DFT results

a collision-limit estimate on ωB97M-V//PBE0-D3(BJ) with Lindemann falloff run on gas-phase reaction CHICO → CHI + CO (remark: not checked against measurements; a ground state's spin is unsure) finished: log10 of an upper bound on the rate constant in s⁻¹ (300 °C, in 100 Pa of N2) = -12.0
transition-state theory on r²SCAN-D4//PBE0-D3(BJ) with Lindemann falloff run on the gas-phase reaction Al(N(CH3)2)2(MeCp) → Al(cyclo[C(CH2)CHCHCHCH])(N(CH3)2) + HN(CH3)2 (remark: the same calculation in ωB97M-V missed its lab check on main-group rates; the saddle lies below the separated products) finished: log10 of an upper bound on the rate constant in s⁻¹ (300 °C, in 100 Pa of N2) = -1.7
a collision-limit estimate on PBE0-D3(BJ) with Lindemann falloff run on gas-phase reaction NbOCl3 → NbCl3 + O (remark: not checked against measurements) finished: log10 of an upper bound on the rate constant in s⁻¹ (300 °C, in 100 Pa of N2) = -46.7
a collision-limit estimate on ωB97M(2)//PBE0-D3(BJ) with Lindemann falloff run on gas-phase reaction Rh2Cl2(PF3)4 → Rh2Cl2(PF3)3 + PF3 (remark: not checked against measurements) finished: log10 of an upper bound on the rate constant in s⁻¹ (300 °C, in 100 Pa of N2) = -0.5
a collision-limit estimate on PBE0-D3(BJ) with Lindemann falloff run on gas-phase reaction Rh(CH2CHCH2)3 → Rh(CH2CHCH2)2 + CH2CHCH2 (remark: not checked against measurements) finished: log10 of an upper bound on the rate constant in s⁻¹ (300 °C, in 100 Pa of N2) = 1.5
a collision-limit estimate on PBE0-D3(BJ) with Lindemann falloff run on gas-phase reaction Al(C2H5)2Br → Al(C2H5)Br + C2H5 (remark: not checked against measurements) finished: log10 of an upper bound on the rate constant in s⁻¹ (300 °C, in 100 Pa of N2) = -7.1
a collision-limit estimate on PBE0-D3(BJ) with Lindemann falloff run on gas-phase reaction Zn(C2H5)(dmap) → Zn(dmap) + C2H5, dmap: 1-dimethylamino-2-propoxide (remark: not checked against measurements) finished: log10 of an upper bound on the rate constant in s⁻¹ (300 °C, in 100 Pa of N2) = -5.1
a collision-limit estimate on PBE0-D3(BJ) with Lindemann falloff run on gas-phase reaction CH3CHCHC(CH3)O → CH3C(O)CHCHCH2 + H (remark: not checked against measurements) finished: log10 of an upper bound on the rate constant in s⁻¹ (300 °C, in 100 Pa of N2) = -14.1
a collision-limit estimate on CCSD(T)//PBE0-D3(BJ) with Lindemann falloff run on gas-phase reaction ZrF3 → ZrF2 + F (remark: not checked against measurements; a ground state's spin is unsure) finished: log10 of an upper bound on the rate constant in s⁻¹ (300 °C, in 100 Pa of N2) = -46.7
transition-state theory on CCSD(T)//PBE0-D3(BJ) with Lindemann falloff run on gas-phase reaction AlH2(Me-amd) → AlH2(CH3) + CH3NCNCH3, Me-amd: N,N'-dimethylacetamidinate (remark: the same calculation in ωB97M-V missed its lab check on main-group rates; the saddle lies below the separated products; a bond opens before this saddle, over an unknown barrier) finished: log10 of an upper bound on the rate constant in s⁻¹ (300 °C, in 100 Pa of N2) = -9.9
a collision-limit estimate on ωB97M(2)//PBE0-D3(BJ) with Lindemann falloff run on the gas-phase reaction TiI3 → TiI2 + I (remark: not checked against measurements) finished: log10 of an upper bound on the rate constant in s⁻¹ (300 °C, in 100 Pa of N2) = -12.5
a collision-limit estimate on ωB97M(2)//PBE0-D3(BJ) with Lindemann falloff run on gas-phase reaction SiH3N(C(CH3)(NCH3))(CH3) → SiH3N(C(CH3)(N))(CH3) + CH3 (remark: not checked against measurements) finished: log10 of an upper bound on the rate constant in s⁻¹ (300 °C, in 100 Pa of N2) = -11.7
a collision-limit estimate on ωB97M(2)//PBE0-D3(BJ) with Lindemann falloff run on gas-phase reaction cyclo[C(CH2CH3)(SiI3)CHCHCHCH] → EtCp + SiI3 (remark: not checked against measurements) finished: log10 of an upper bound on the rate constant in s⁻¹ (300 °C, in 100 Pa of N2) = -5.0
a collision-limit estimate on CCSD(T)//PBE0-D3(BJ) with Lindemann falloff run on gas-phase reaction AlH(CH3)Cl → Al(CH3)Cl + H (remark: not checked against measurements) finished: log10 of an upper bound on the rate constant in s⁻¹ (300 °C, in 100 Pa of N2) = -16.0
a collision-limit estimate on r²SCAN-D4//PBE0-D3(BJ) with Lindemann falloff run on gas-phase reaction N(CH3)3 → CH3N(CH2)CH3 + H (remark: not checked against measurements) finished: log10 of an upper bound on the rate constant in s⁻¹ (300 °C, in 100 Pa of N2) = -15.7
transition-state theory on ωB97M(2)//PBE0-D3(BJ) with Lindemann falloff run on gas-phase reaction Cu(Me-amd) → CuH + CH3NC(CH3)NCH2, Me-amd: N,N'-dimethylacetamidinate (remark: the same calculation in ωB97M-V missed its lab check on main-group rates; the saddle lies below the separated products) finished: log10 of an upper bound on the rate constant in s⁻¹ (300 °C, in 100 Pa of N2) = 2.0
a collision-limit estimate on ωB97M(2)//PBE0-D3(BJ) with Lindemann falloff run on gas-phase reaction SiF2 → SiF + F (remark: not checked against measurements) finished: log10 of an upper bound on the rate constant in s⁻¹ (300 °C, in 100 Pa of N2) = -48.2
a collision-limit estimate on r²SCAN-D4//PBE0-D3(BJ) with Lindemann falloff run on gas-phase reaction Mo(PF3)6 → Mo(PF3)5 + PF3 (remark: not checked against measurements) finished: log10 of an upper bound on the rate constant in s⁻¹ (300 °C, in 100 Pa of N2) = 4.3
a collision-limit estimate on ωB97M(2)//PBE0-D3(BJ) with Lindemann falloff run on gas-phase reaction Al(N(CH3)2)F2 → AlF2 + N(CH3)2 (remark: not checked against measurements) finished: log10 of an upper bound on the rate constant in s⁻¹ (300 °C, in 100 Pa of N2) = -15.9
a collision-limit estimate on PBE0-D3(BJ) with Lindemann falloff run on the gas-phase reaction Rh(MeCp)(chd) → Rh(MeCp) + chd, chd: 1,3-cyclohexadiene (remark: not checked against measurements; the products need a change of spin) finished: log10 of an upper bound on the rate constant in s⁻¹ (300 °C, in 100 Pa of N2) = -9.3
transition-state theory on ωB97M(2)//PBE0-D3(BJ) with Lindemann falloff run on gas-phase reaction W((CH3)3CN)2(N(CH3)2)2 → W((CH3)3CN)2(CH3NCH2) + HN(CH3)2 (remark: the same calculation in ωB97M-V missed its lab check on main-group rates; the saddle lies below the separated products; a species has a lower, rearranged form) finished: log10 of an upper bound on the rate constant in s⁻¹ (300 °C, in 100 Pa of N2) = -5.3
a collision-limit estimate on ωB97M-V//PBE0-D3(BJ) with Lindemann falloff run on the gas-phase reaction Al(CH3)Cl2 → AlCl2 + CH3 (remark: not checked against measurements) finished: log10 of an upper bound on the rate constant in s⁻¹ (300 °C, in 100 Pa of N2) = -15.0
a collision-limit estimate on CCSD(T)//PBE0-D3(BJ) with Lindemann falloff run on gas-phase reaction CH3N(CH3)CH2CHCH2 → N(CH3)2 + CH2CHCH2 (remark: not checked against measurements; the program warned about an electronic state) finished: log10 of an upper bound on the rate constant in s⁻¹ (300 °C, in 100 Pa of N2) = -5.3
a collision-limit estimate on CCSD(T)//PBE0-D3(BJ) with Lindemann falloff run on gas-phase reaction SiCl3N(C(CH3)(NCH3))(CH3) → SiCl3NC(CH3)(NCH3) + CH3 (remark: not checked against measurements) finished: log10 of an upper bound on the rate constant in s⁻¹ (300 °C, in 100 Pa of N2) = -13.0